formula  case  method  remark  Franck–Condon (vertical) charge transition level, -1 → -2, above the InAs valence band edge [eV]  lattice relaxation energy following the vertical -1 → -2 transition [eV]  Franck–Condon (vertical) charge transition level, -2 → -1, above the InAs valence band edge [eV]  lattice relaxation energy following the vertical -2 → -1 transition [eV]  configuration-coordinate difference ΔQ between the -1 and -2 charge states [amu^½ Å]
In_As near the HfO2/In-terminated InAs(001) interface  5.0 Å into the InAs from interface 2, the lower cation-terminated (001) face of InAs against HfO2, at a site bonded to 4 In  HSE06  one site in one model; one charge is only metastable; this method missed its lab check  1.05  0.27  0.55  0.24  3.8